Simulation summary

CrFeSi in Cmmm by r2SCAN meta-GGA → plasma frequency 2.41 eV, rms Fermi velocity 2.32 ×10⁵ m/s, resistivity times mean free path 23.9 ×10⁻¹⁶ Ω m², lowest plasma frequency 0.95 eV, highest plasma frequency 3.28 eV, resistivity times mean free path along best axis 17.2 ×10⁻¹⁶ Ω m²
Au2Pd5Cr in #139 by r2SCAN meta-GGA → plasma frequency 5.31 eV, rms Fermi velocity 4.43 ×10⁵ m/s, resistivity times mean free path 9.54 ×10⁻¹⁶ Ω m², lowest plasma frequency 5.11 eV, highest plasma frequency 5.40 eV, resistivity times mean free path along best axis 9.05 ×10⁻¹⁶ Ω m²
Sm-type yttrium by r2SCAN meta-GGA → plasma frequency 2.68 eV, rms Fermi velocity 3.46 ×10⁵ m/s, resistivity times mean free path 24.2 ×10⁻¹⁶ Ω m², lowest plasma frequency 1.44 eV, highest plasma frequency 3.13 eV, resistivity times mean free path along best axis 18.0 ×10⁻¹⁶ Ω m²
RuMg3Sc4 in #123 by r2SCAN meta-GGA → plasma frequency 3.19 eV, rms Fermi velocity 3.95 ×10⁵ m/s, resistivity times mean free path 20.9 ×10⁻¹⁶ Ω m², lowest plasma frequency 2.32 eV, highest plasma frequency 3.55 eV, resistivity times mean free path along best axis 17.9 ×10⁻¹⁶ Ω m²
Al5Cu6La in #70 by r2SCAN meta-GGA → plasma frequency 3.57 eV, rms Fermi velocity 6.04 ×10⁵ m/s, resistivity times mean free path 24.4 ×10⁻¹⁶ Ω m², lowest plasma frequency 3.23 eV, highest plasma frequency 3.93 eV, resistivity times mean free path along best axis 19.7 ×10⁻¹⁶ Ω m²
Ir4Ag2B3 in Amm2 by r2SCAN meta-GGA → plasma frequency 5.30 eV, rms Fermi velocity 6.71 ×10⁵ m/s, resistivity times mean free path 12.2 ×10⁻¹⁶ Ω m², lowest plasma frequency 2.90 eV, highest plasma frequency 6.31 eV, resistivity times mean free path along best axis 8.68 ×10⁻¹⁶ Ω m²
TaMn3Ni12 in P4/mmm by r2SCAN meta-GGA → plasma frequency 3.19 eV, rms Fermi velocity 2.83 ×10⁵ m/s, resistivity times mean free path 16.5 ×10⁻¹⁶ Ω m², lowest plasma frequency 2.62 eV, highest plasma frequency 3.45 eV, resistivity times mean free path along best axis 14.5 ×10⁻¹⁶ Ω m²
YFeC2 in Cc by r2SCAN meta-GGA → plasma frequency 0.97 eV, rms Fermi velocity 1.94 ×10⁵ m/s, resistivity times mean free path 113 ×10⁻¹⁶ Ω m², lowest plasma frequency 0.58 eV, highest plasma frequency 1.15 eV, resistivity times mean free path along best axis 79.9 ×10⁻¹⁶ Ω m²
Ni5Lu in #191 by r2SCAN meta-GGA → plasma frequency 4.55 eV, rms Fermi velocity 3.78 ×10⁵ m/s, resistivity times mean free path 10.2 ×10⁻¹⁶ Ω m², lowest plasma frequency 4.40 eV, highest plasma frequency 4.84 eV, resistivity times mean free path along best axis 8.55 ×10⁻¹⁶ Ω m²
Pt4CeCa in #216 by r2SCAN meta-GGA → plasma frequency 3.55 eV, rms Fermi velocity 3.00 ×10⁵ m/s, resistivity times mean free path 13.3 ×10⁻¹⁶ Ω m²
Mo6W5Sc in #71 by r2SCAN meta-GGA → plasma frequency 6.16 eV, rms Fermi velocity 6.56 ×10⁵ m/s, resistivity times mean free path 8.97 ×10⁻¹⁶ Ω m², lowest plasma frequency 6.09 eV, highest plasma frequency 6.22 eV, resistivity times mean free path along best axis 8.92 ×10⁻¹⁶ Ω m²
Al4Pd2Sc in #62 by r2SCAN meta-GGA → plasma frequency 4.27 eV, rms Fermi velocity 5.41 ×10⁵ m/s, resistivity times mean free path 15.2 ×10⁻¹⁶ Ω m², lowest plasma frequency 2.24 eV, highest plasma frequency 6.12 eV, resistivity times mean free path along best axis 7.74 ×10⁻¹⁶ Ω m²